LC-ωPBE-D3(BJ)/SMD//B3LYP-D4 run on the aqueous cleavage of the Si-C bond of SiH-CH2 at a corner of the cage Si4(CH2)6, whose other corners bear H (a cluster model of SiC) by HF, 3 further explicit waters, etchant at 1 mol/L, direct path with no adduct (remark: this method missed its lab check) finished: Gibbs free energy of activation ΔG‡ at 25 °C for the greatest climb from the reactants or any previously reached minimum = 193.6 kJ/mol, log10 of the reaction rate per bond in 1/s from the Eyring equation at 25 °C with 1 M etchant = -21.1
RPBE on rescaled PBEsol geometries run on cobalt (Co) (P6_3/mmc, No. 194), step running along the [-12-10] direction on the (10-10) facet, monolayer-high step on the unreconstructed (40-41) vicinal surface, 15.8 Å wide terraces with closely spaced top two planes, PBEsol minimum-energy edge termination with 8-fold coordinated Co as its least coordinated atom (remark: such dipoles came out smaller than the few measured ones) finished: step-induced dipole moment μ per edge repeat (μ > 0 lowers the work function) = -0.011 D